Computed values

La-doped In2O3 (Ia-3, 4.8×10²⁰ cm⁻³, 1.56% of In sites substituted), periodic array of neutral dopants, site beside 6 O, at the undoped r2SCAN lattice, site symmetry 2, no spin-orbit coupling by TASK on r2SCAN geometries (remark: not checked against measurements; another form is close in energy, and other methods may prefer it) -> electron–dopant scattering potential (rms matrix element × cell volume) for states 0.54 Å⁻¹ apart and 0.99 eV from the band edge 58 eV Å³
Zr-doped In2O3 (Ia-3, 4.8×10²⁰ cm⁻³, 1.56% of In sites substituted), periodic array of neutral dopants, site beside 6 O, at the undoped r2SCAN lattice, site symmetry 2, no spin-orbit coupling by TASK on r2SCAN geometries (remark: not checked against measurements; another form is close in energy, and other methods may prefer it) -> electron–dopant scattering potential (rms matrix element × cell volume) for states 0.54 Å⁻¹ apart and 0.99 eV from the band edge 57 eV Å³